DFT results

## pseudomorphic Ir on Os(0001), 1 monolayer
r²SCAN+rVV10 results
electron work function: 5.56 eV
shortest distance between the first layer and substrate Os atoms: 2.66 Å
average Bader charge of the first-layer atoms: -0.17 e
abs(m_s) per atom in the topmost layer, Hirshfeld partitioning: 0.00 Bohr magnetons
first moment of the top layer's d-projected DOS relative to E_F: -2.41 eV

## Si vacancy on Ni/Si-terminated fluorite NiSi2(110), ideal cut
RPBE + transition-state theory with r²SCAN vibrations results
remark: the same calculation in r2SCAN missed its lab check on pure metals' adatoms; this ideal face wouldn't be stable in equilibrium
log10 of the defect diffusion coefficient along [-110] in cm²/s at 300 °C: -9.3

## the gas-phase ion-pair formation e⁻ + WOCl4(NHMe2) → WOCl3(NHMe2)⁺ + Cl⁻ + e⁻
ωB97M-V//ωB97X-D3(BJ) results
remark: not checked against measurements
0 K thermochemical threshold energy: 6.38 eV

## amorphous In-Ga-Zn oxide (In:Ga:Zn = 1:1:4), O atom (bonded to 2 In, 1 Ga and 1 Zn; 3.67 Å from the defect) at an O vacancy holding one H (charge +1; as H on metal; the missing O was bonded to 1 In and 3 Zn; nearest metals Zn at 1.7 Å, Zn at 1.9 Å, In at 2.2 Å, Zn at 2.5 Å and Ga at 3.6 Å)
r2SCAN results
remark: not checked against measurements; a learned potential made the glass; without the cell's charged background, about 0.2 eV higher per unit of positive charge; with the core hole its sign may differ
initial-state chemical shift of the O 1s binding energy from its mean in the defect-free film: 0.48 eV
initial-state contribution to the O 1s binding energy shift, referenced to the same atom with no defect present: -0.01 eV

## NBN* → BN* + N* on Mo(110)
harmonic transition-state theory on RPBE//rev-vdW-DF2 results
log10 k_fwd (s⁻¹) at 200 °C: 3.4
log10 k_fwd (s⁻¹) at 300 °C: 5.1
log10 k_fwd (s⁻¹) at 400 °C: 6.4
log10 of the backward rate constant in site⁻¹ s⁻¹ at 300 °C and unit coverages: 2.3

## reaction Sc(OH)(g) + e⁻ → Sc(g) + OH⁺(g) + 2e⁻
CCSD(T)//ωB97X-D3(BJ) results
remark: not checked against measurements
0 K thermochemical threshold energy: 18.04 eV

## AlMe2Cl adsorbed on amorphous Si3N4 with 4.3 F and 4.3 NH per nm², coverage 0.86 per nm², intact
RPBE-D3//r²SCAN+rVV10 results
remark: not checked against measurements; one small patch, and a learned potential made the glass; the surface is metastable, as it has a lower form
E(adsorbate/surface) − E(surface) − ½E([AlMe2Cl]2): -0.57 eV

## bare Rh(111), surface Rh atom (bonded to 9 Rh, and to N of the adsorbate; 0.1 Å above the adsorbate-free surface's top heavy atom; one of 3 alike) beside reacted NF3 (split into N (on Rh) and 3 × F (on Rh)), coverage 1.01 per nm²
PBEsol ΔSCF on r²SCAN+rVV10 geometries results
remark: its lab check passed, but had no case like this; other products may be lower
Rh 3d5/2 core-level binding energy (CLBE, Fermi-level reference, aligned to one measured peak): 307.23 eV
ΔBE(Rh 3d5/2) vs. the substrate peak: 0.01 eV

## amorphous In-Ga oxide (In:Ga = 3:1), O atom (bonded to 3 In and 1 Ga; to 2 In and 1 Ga without the defect; 3.59 Å from the defect) at interstitial H (charge +1; as a hydroxyl; nearest metals Ga at 2.3 Å, In at 2.6 Å, In at 2.8 Å, In at 3.0 Å and In at 3.0 Å)
LAK on r²SCAN geometries results
remark: such values missed their lab check; a learned potential made the glass; the sign means little, as η is near 1
¹⁷O quadrupolar coupling constant C_Q: 2.52 MHz

## isolated neutral Cu–Ag diatomic system, lowest electronic state found, spin-unrestricted
scalar-relativistic LDA results
remark: unlike r2SCAN's
twice the total spin projection (2S_z) at 0.3 Å: 2
twice the total spin projection (2S_z) at 1 Å: 0.00

## clean Si(111)-2×2 with adatoms, band of the umbrella of SiH3 bonded to Si (2 modes per cell) at the reacting site after the step Si2H6(g) → SiH3* + SiH3* (at an adatom and the nearest rest atom (bare Si and bare Si)), 1.5 nm² cell
PBEsol results
remark: the product may have lower forms
intensity-weighted mean harmonic frequency: 807 cm-1

## Hf0.5Zr0.5O2 in the monoclinic P21/c phase with cation-site fractions of 6.25% Y and 3.12% Ge and a compensating O-site vacancy fraction of 1.56%, stress-free, one quasi-random Zr15Hf14Y2GeO63 cell
LDA results
remark: not checked against measurements
shortest axis of the pseudocubic unit cell: 5.098 Å
second-longest pseudocubic lattice parameter: 5.165 Å
length of the longest pseudocubic cell edge: 5.245 Å